DFT results

Ir2ZrHfAs2 in P-4m2 by revPBE0 -> average volume per atom 19 Å³/atom
AuSrP in Cmcm by HSE -> average volume per atom 23 Å³/atom
GeSi5N8 in F-43m, -1.6% uniaxial strain along [111] by PET-OMat-S (machine-learned potential) -> ΔE vs. the undeformed cell 4.723 meV/atom, σ_uniaxial (tensile > 0) -10.91 GPa
Sn2STe in Cm by r²SCAN -> average volume per atom 29 Å³/atom
MgZn2S3 in P63mc by PET-OMat-S+D3(BJ) (machine-learned potential) -> ΔH_f -1.1 eV/atom
GaSc4YN6 in Pmmm by r²SCAN -> directional harmonic mean hole mass ⟨1/m_h*⟩⁻¹ 0.370 m₀
ZnHg3STe3 in R3m by DFT-LDA -> ΔH_f -0.2 eV/atom
Al5N2P3 in R3m, -2.4% uniaxial strain along [11-20] by BEEF-vdW -> calculated band gap 0.0 eV
BiCsN in C2/m by DFT-LDA -> near-Fermi-level density of states (DOS, window half-width ≈ 0.4 eV) 0.644 states/eV per atom
AlNbZr in I4/mmm by mBEEF -> average volume per atom 19 Å³/atom
Ga4NP2Sb in P3m1, +2% uniaxial strain along [1-100], other dimensions held by MACE-MPA-0 (machine-learned potential) -> lowest q = 0 optical phonon frequency ν_opt (minus sign if imaginary) 42.49 1/cm
NaLi2YP2 in P-3m1 by PET-OMat-S+D3(BJ) (machine-learned potential) -> elastic stiffness coefficient c44 58.05 GPa, Poisson's ratio (Hill) 0.145, longitudinal acoustic velocity (polycrystalline average) 6.360 km s⁻¹, transverse sound velocity v_t of the polycrystalline aggregate 4.098 km s⁻¹, Debye temperature from elastic constants 525.2 K
Zn2Co3V in P4/mmm by HSE (remark: without LO-TO splitting) -> highest-frequency Γ mode without LO–TO splitting 298 1/cm
SnRh5 in R32 by vdW-DF3-opt2 -> near-Fermi-level density of states (DOS, window half-width ≈ 0.2 eV) 1.644 states/eV per atom
In4Zn2TiZr5 in I4/mmm by r²SCAN -> calculated band gap 0.0 eV
Ti3C2Al in P63/mmc by r2SCAN+rVV10 -> near-Fermi-level density of states (DOS, window half-width ≈ 0.4 eV) 0.291 states/eV per atom
TaW4Ti in Cmm2 by vdW-DF -> near-Fermi-level density of states (DOS, window half-width ≈ 0.2 eV) 0.864 states/eV per atom
CoAgTe4 in P2/m, at 1.5 GPa by DFT-LDA (remark: without LO-TO splitting) -> highest-frequency Γ mode without LO–TO splitting 247 1/cm
InAu2Y3 in P4/mmm by GGA-PBEsol -> average volume per atom 23 Å³/atom
Au3RhHf2 in P4mm, -1% uniaxial strain along [110] by r²SCAN -> mean transverse normal strain 0.249 %
Ga2AlCd3Ir6 in Cmmm by PET-OMat-S (machine-learned potential) -> average volume per atom 16 Å³/atom
Ba4SSe3 in P4/mmm by GGA-PBEsol (remark: doubtful) -> m_e* 0.40 m₀
Ni2CaMgP2 in P-3m1 by GGA-PBEsol -> near-Fermi-level density of states (DOS, window half-width ≈ 0.2 eV) 0.433 states/eV per atom, Hill shear modulus 60.08 GPa, Hill-averaged Young's modulus 151.1 GPa, elastic stiffness coefficient c11 228.9 GPa, elastic stiffness coefficient c12 65.46 GPa, elastic stiffness coefficient c13 64.27 GPa
SnBe2GeAs4 in I-4, +1% biaxial strain in the (001) plane by r²SCAN -> ΔE vs. the undeformed cell 1.753 meV/atom, ⟨σ_∥⟩ (tension positive) 1.315 GPa
CdHg3STe3 in Amm2, -0.8% biaxial strain in the (001) plane by r²SCAN -> lowest q = 0 optical phonon frequency ν_opt (minus sign if imaginary) 10.87 1/cm
Au2CaSrSb2 in Cm by r²SCAN -> mass density 7.694 g/cc, mean nearest-neighbor separation 2.933 Å, Sr–neighbour distance averaged over the 12 closest atoms 3.484 Å, Ca–neighbour distance averaged over the 12 closest atoms 3.470 Å
BeHg3TeS3 in R3m, -2.4% uniaxial strain along [1-100], other dimensions held by HSE (remark: without LO-TO splitting) -> highest-frequency Γ mode without LO–TO splitting 520 1/cm
InAuSSe in I2_12_12_1 by GGA-PBEsol -> lowest q = 0 optical phonon frequency ν_opt (minus sign if imaginary) -30.60 1/cm
Hg8S6TeSe in Pm by HSE -> ΔH_f -0.2 eV/atom
TaHfTiGe6 in P2, at 1.5 GPa by r2SCAN+rVV10 -> near-Fermi-level density of states (DOS, window half-width ≈ 0.2 eV) 0.281 states/eV per atom
KAlC2O6 in R-3 by r2SCAN-L -> ΔH_f -2.0 eV/atom
Ni2LaAs2 in P-3m1 by r²SCAN -> near-Fermi-level density of states (DOS, window half-width ≈ 0.2 eV) 0.678 states/eV per atom, Drude plasma energy ħω_p averaged over directions 3.998 eV, Drude plasma frequency for light polarized in the basal plane 4.034 eV, Drude plasma frequency for light polarized along c 3.925 eV, ρ × λ (directional average) 14.14 10⁻¹⁶ Ω m², ab-plane ρ × λ 13.64 10⁻¹⁶ Ω m²